Simulation summary

## Co3RuB4 in Pm, #6
DFT-r2SCAN results
modulus of rigidity: 126 GPa
Young's modulus: 330 GPa

## Sb2SiO5 in C2/c, #15
r2SCAN+rVV10 results
ΔH_f: -2.03 eV atom⁻¹

## V2O3 in Pbcn, #60
DFT-r2SCAN results
modulus of rigidity: 84 GPa
Young's modulus: 225 GPa
expt.: V2O3 (α-Al2O3 type (trigonal), R-3c): shear modulus 80.18 GPa (single crystal, 273 K, Hill average, ultrasonic pulse)

## Na2YO2F in P-3m1, #164, temperature: 300
DFT-r2SCAN results
phonon thermal conductivity κ_ph in the direction where it is highest, from the Boltzmann equation with r2SCAN at 300 K: 8.09 W/(m K)
isotopically pure average lattice thermal conductivity at 300 K (r2SCAN, BTE): 6.29 W/(m K)
fractional four-phonon contribution to the inverse lifetime of heat-carrying phonons at 300 K from Boltzmann transport theory at the r2SCAN level: 18.0 %
Λ at κ_cum/κ_L = 0.5 (r2SCAN phonon BTE, 300 K): 12.9 nm
lattice thermal conductivity along the a axis at 300 K from the Boltzmann transport equation with r2SCAN: 8.09 W/(m K)
lattice thermal cond. κ_latt ∥ b (T = 300 K, r2SCAN, Boltzmann eq.): 8.09 W/(m K)